We ran PBEsol on Al2Ga3InN6 (P3m1) ((0001)-plane biaxial strain: -2.25%) and found that its hole effective mass (harmonic mean over directions) is 0.682 m0, its strain energy is 15.21 meV/atom and its average in-plane normal stress (+ tensile, − compressive) is -9.418 GPa.
When GeBiSb3S7 (P3m1) is calculated with B3LYP, the calculated Eg (direct) is 1.400 eV.
When Sn3Ge4Si5 (P3m1) ((0001)-plane biaxial strain: -1.5%) is calculated with GFN1-xTB (tight binding), the strain energy is 4.165 meV/atom and the average in-plane normal stress (+ tensile, − compressive) is -1.679 GPa.
We ran r²SCAN on Ba2AsTaO6 (P4/mmm) (using the Ba2SbTaO6 cell parameters) and found that its average nearest-neighbor distance is 2.212 Å and its mean distance between the arsenic site and the 6 closest atoms is 2.174 Å.
When Al2Cu3Ag3 (R-3m) is calculated with PET-OMat-S (machine-learned potential) (remark: without LO-TO splitting), the top zone-centre optical mode is 237 1/cm.
We ran PET-MAD-S 1.6 (machine-learned potential) on CuPt-ordered In2SbAs and found that its ΔE relative to I-42d is 9.08 meV/atom.
We ran SevenNet-0 (machine-learned potential) on BaPbF2I2 (R-3m) and found that its heat of formation is -1.97 eV per atom.
When Ga10Co3Sc2 (P4/mbm) is calculated with PBE, the heat of formation is -0.38 eV per atom.
We ran r²SCAN on NiPdTi2Si4 (Pm) ([001] axis strained uniaxially by +1.2%) and found that its electronic density of states near the Fermi level (within about 0.2 eV) is 0.409 states/eV per atom.
When AuSbSSe (R3m) (at 1 GPa) is calculated with PBE+D3, the hole effective mass (harmonic mean over directions) is 0.507 m0.
When AlSc3N4 (Cmmm) is calculated with PET-OMAD-S (machine-learned potential), the lowest zone-centre optic mode frequency (negative when imaginary) is 180.4 1/cm.
We ran PW91 on YGaLuN3 (Imm2) and found that its calculated Eg (direct) is 1.403 eV.